We ran r²SCAN+rVV10 on MoP(101̄0) [P6̄m2]/CaSc₂O₄(001) [Pnma] (remark: this method failed a lab check: work of separation) and found that its work per unit area to separate the interface into two free surfaces is 1.38 J m-2.

We ran r²SCAN+rVV10 on bilayer VBr2 and found that its energy per unit area required to separate the layers is 0.206 J m-2, its shear-mode force constant per unit area is 11.3 GPa/nm and its spacing between the closest atomic planes of the two layers is 3.22 Å.

We ran r²SCAN+rVV10 on Cs(100) [Im3̄m]/PdGe(101) [Pnma] and found that its work per unit area to separate the interface into two free surfaces is 1.19 J m-2, its shortest interatomic distance across the interface is 3.34 Å and its work function difference (film minus the substrate) is -2.84 eV.

When P-4m2 CdZnTe2(100) [zincblende (110)] on P213 FeSi(110) is calculated with r²SCAN+rVV10, the work per unit area to separate the interface into two free surfaces is 1.61 J m-2, the shortest interatomic distance across the interface is 2.45 Å and the interface dipole potential step ΔV is -0.973 eV.

We ran r²SCAN+rVV10 on C2/c Ba2ZnO3(001) on C2/m Al2O3(100) and found that its work per unit area to separate the interface into two free surfaces is 1.11 J m-2, its shortest interatomic distance across the interface is 1.84 Å and its interface dipole potential step ΔV is -1.88 eV.

When MgAu(111) [Pm3̄m]/LuIr₂(111) [Fd3̄m] is calculated with r²SCAN+rVV10, the work per unit area to separate the interface into two free surfaces is 2.93 J m-2, the shortest interatomic distance across the interface is 2.62 Å and the work function difference (film minus the substrate) is 0.368 eV.

When InGaO₃(0001) [P6₃/mmc]/Ag₂SeO₄(001) [Fddd] is calculated with r²SCAN+rVV10, the work per unit area to separate the interface into two free surfaces is 0.997 J m-2, the shortest interatomic distance across the interface is 1.94 Å and the interface dipole potential step ΔV is 0.304 eV.

We ran r²SCAN+rVV10 on Pm-3m Ca3SnO(110) on Fd-3m Si(110) and found that its work per unit area to separate the interface into two free surfaces is 1.65 J m-2, its shortest interatomic distance across the interface is 2.76 Å and its interface dipole potential step ΔV is -2.69 eV.

When LiZn(110) [Fd3̄m]/Y₂O₃(110) [Ia3̄] is calculated with r²SCAN+rVV10 (remark: this method failed a lab check: work of separation), the work per unit area to separate the interface into two free surfaces is 1.20 J m-2.

When the Ir(111)/BaWO₄(101) interface is calculated with r²SCAN+rVV10 (remark: this method failed a lab check: a work of adhesion's change between two substrates), the reversible work per unit area to separate the interface into two free surfaces is 0.610 J m-2, the work of adhesion (capped at twice the metal surface energy) is 0.609 J m-2 and the angle of contact is 142 deg.

When P42/mnm MoO2(100) on I-42d CuInS2(103) is calculated with r²SCAN+rVV10 (remark: this method failed a lab check: work of separation), the work per unit area to separate the interface into two free surfaces is 1.02 J m-2.

When Fm-3m Ba2MgWO6(100) on Pnma BaH2(100) is calculated with r²SCAN+rVV10, the work per unit area to separate the interface into two free surfaces is 1.77 J m-2, the shortest interatomic distance across the interface is 1.86 Å and the interface dipole potential step ΔV is 0.0411 eV.

When V₃B₄(112) [Immm]/W(110) [Im3̄m] is calculated with r²SCAN+rVV10, the work per unit area to separate the interface into two free surfaces is 5.73 J m-2, the shortest interatomic distance across the interface is 2.17 Å and the work function difference (film minus the substrate) is -0.214 eV.

We ran r²SCAN+rVV10 on RuAl(100) [Pm3̄m]/TiGe₂(111) [Fddd] and found that its work per unit area to separate the interface into two free surfaces is 5.25 J m-2, its shortest interatomic distance across the interface is 2.40 Å and its work function difference (film minus the substrate) is 0.0333 eV.

We ran r²SCAN+rVV10 on Al(111) [Fm3̄m]/Ta₂O₅(100) [C2/c] (remark: this method failed a lab check: work of separation) and found that its work per unit area to separate the interface into two free surfaces is 1.12 J m-2.

When Fm-3m HoTe(100) on Fm-3m VH2(111) is calculated with r²SCAN+rVV10, the work per unit area to separate the interface into two free surfaces is 1.08 J m-2, the shortest interatomic distance across the interface is 2.08 Å and the work function difference (film minus the substrate) is -1.16 eV.

We ran r²SCAN+rVV10 on Cu₃Sn(021) [Pmmn]/NbAs₂(201̄) [C2/m], lattice match 2 and found that its work per unit area to separate the interface into two free surfaces is 1.63 J m-2, its shortest interatomic distance across the interface is 2.38 Å and its work function difference (film minus the substrate) is -0.536 eV.

We ran r²SCAN+rVV10 on MnTe(0001) [P6₃/mmc]/RbYS₂(0001) [R3̄m] and found that its work per unit area to separate the interface into two free surfaces is 0.275 J m-2, its shortest interatomic distance across the interface is 3.87 Å and its interface dipole potential step ΔV is 2.73 eV.

We ran r²SCAN+rVV10 on NiSb(0001) [P6₃/mmc]/TlErS₂(0001) [R3̄m] (remark: this method failed a lab check: work of separation) and found that its work per unit area to separate the interface into two free surfaces is 0.907 J m-2.

We ran r²SCAN+rVV10 on R-3 MgPdF6(0001) on I-42d SiO2(101) and found that its work per unit area to separate the interface into two free surfaces is 0.340 J m-2 and its shortest interatomic distance across the interface is 1.58 Å.

When Fm-3m Mg2Si(111) on Fm-3m Na2S(111) is calculated with r²SCAN+rVV10, the work per unit area to separate the interface into two free surfaces is 0.968 J m-2, the shortest interatomic distance across the interface is 2.57 Å and the interface dipole potential step ΔV is 1.85 eV.

We ran r²SCAN+rVV10 on VP(101̄0) [P6₃/mmc]/CaCN₂(112̄0) [R3̄m] (remark: this method failed a lab check: work of separation) and found that its work per unit area to separate the interface into two free surfaces is 0.599 J m-2.

We ran r²SCAN+rVV10 on Zr₂Se(010) [Pnnm]/CoSi₂(111) [Fm3̄m] and found that its work per unit area to separate the interface into two free surfaces is 3.32 J m-2, its shortest interatomic distance across the interface is 2.52 Å and its work function difference (film minus the substrate) is -1.61 eV.

When Y₂SiO₅(101̄) [C2/c]/HfSiO₄(100) [I4₁/amd] is calculated with r²SCAN+rVV10, the work per unit area to separate the interface into two free surfaces is 1.56 J m-2, the shortest interatomic distance across the interface is 2.16 Å and the interface dipole potential step ΔV is -1.42 eV.